DFT results

| Compound | Symmetry | Case | Functional | E_form [eV/atom] | observed |
|---|---|---|---|---|---|
| yttrium zirconium silicide YZrSi₂ | P2₁/m | - | DFT (PBE) | -0.88 | - |
| barium iridium boride BaIrB | P6₃/mmc | - | DFT (r2SCAN) | -0.32 | - |
| Y2CrO6 | I-42m | - | DFT (r2SCAN) | -3.00 | - |
| spinel magnesium indate | Fd-3m | - | DFT (r2SCAN) | -2.13 | - |
| cesium lithium oxide CsLiO | Cmce | - | optB86b-vdW | -1.55 | - |
| titanium niobium germanide Ti₃Nb₂Ge₃ | P6₃/mcm | - | DFT-LDA | -0.65 | - |
| ZrIrB4 | Cmmm | - | DFT (r2SCAN) | -0.55 | - |
| Cu3Ga | P63/mmc | - | DFT (r2SCAN) | -0.11 | - |
| Hf₂N₂Po | P6₃/mmc | - | DFT (PBEsol) | -1.38 | - |
| strontium aluminum germanide SrAlGe | P-6m2 | - | DFT (PBE) | -0.47 | - |
| α-thorium chloride | - | - | r²SCAN+rVV10 | -2.59 | formation enthalpy = -1186.8 kJ/mol (tetragonal, 298 K) |
| intermetallic CaPd₃ | Pm-3m | - | DFT (r2SCAN) | -0.53 | - |
| Zr₂GaC MAX phase | - | - | r²SCAN+rVV10 | -0.85 | - |
| TlHf2ZrS6 | Cm | - | DFT (r2SCAN) | -1.65 | - |
| lithium magnesium vanadium oxide LiMgVO₄ | Cmcm | - | r²SCAN+rVV10 | -2.77 | - |
| Ba₃CaNd₈Pd₄O₂₀ | I4/m | non-spin-polarized | DFT (r2SCAN) | -2.85 | - |
| Sm₂PaPO₄ | R-3m | - | DFT (r2SCAN) | -3.43 | - |
| intermetallic Cs₃YBi₂ | Ibam | - | r²SCAN+rVV10 | -0.73 | - |
| GdScCBr | R3m | - | DFT (r2SCAN) | -1.12 | - |
| beta-hafnium chloronitride | - | - | r²SCAN+rVV10 | -2.20 | - |
| HfTiGe₂S₂ | P4/nmm | - | DFT (r2SCAN) | -1.07 | - |
| GaAlPSe | R-3m | - | optB86b-vdW | -0.60 | - |
| Ba₂SeS | R-3m | - | DFT (r2SCAN) | -2.40 | - |
| gold aluminum sulfide AuAl₅S₈ | F-43m | - | r²SCAN+rVV10 | -1.10 | - |
| cobalt phosphide Co₂P₃ | Cmc2₁ | non-spin-polarized | DFT (r2SCAN) | -0.41 | - |
| indium aluminum sulfide InAlS₃ | Cmc2₁ | - | r²SCAN+rVV10 | -1.01 | - |
| BaLaYMgPo₅ | Cmc2₁ | - | r²SCAN+rVV10 | -1.40 | - |
| InBO₂ | Cmc2₁ | - | r²SCAN+rVV10 | -1.89 | - |
| Li₃Sc₄Po₈ | P-3m1 | - | r²SCAN+rVV10 | -1.05 | - |
| half-Heusler copper manganese antimonide | - | - | DFT (r2SCAN) | -0.13 | - |
| IrB2 | R-3m | - | r²SCAN+rVV10 | -0.04 | - |
| Sr₂P₂Se₆ | P2₁/c | - | r²SCAN+rVV10 | -1.14 | - |